DFT results

Task: estimate the the study of a defect in HSE06 (on r2SCAN+rVV10's structures) result for F on O's site in YVO4 (I41/amd).
Answer: HSE06 dopant donor ionization energy E$_C$ − E$_D$ 1.48 eV and deepest defect level from the nearest band edge (HSE06) 1.48 eV

Task: estimate the the study of a defect in HSE06 (on r2SCAN's structures) result for the point defect F$_{O}$ in orthorhombic strontium metatantalate (SrTa$_2$O$_6$) (Pbcn).
Answer: HSE06 dopant donor ionization energy E$_C$ − E$_D$ 1.11 eV, HSE06 defect acceptor level above the VBM 4.88 eV and deepest defect level from the nearest band edge (HSE06) 1.11 eV